Simulation summary

clean amorphous InGaZnO₄ surface, surface Ga atom (bonded to 3 O, and to Cl of the adsorbate; 1.9 Å below the adsorbate-free surface's top heavy atom) beside reacted SiH2Cl2 (split into ClH2Si (on O and Zn) and Cl (on Ga)), adsorbed at a surface density of 0.86 × 10¹⁴ per cm²
functional: PBEsol ΔSCF on r²SCAN+rVV10 geometries
remark: its lab check passed, but had no case like this; one small patch, and a learned potential made the glass; its calibration, in a metal, may not carry over; other products may be lower
gallium 2p3/2 ionisation energy referred to the adsorbate-free surface's vacuum level after calibration against a single measured line: 1123.08 eV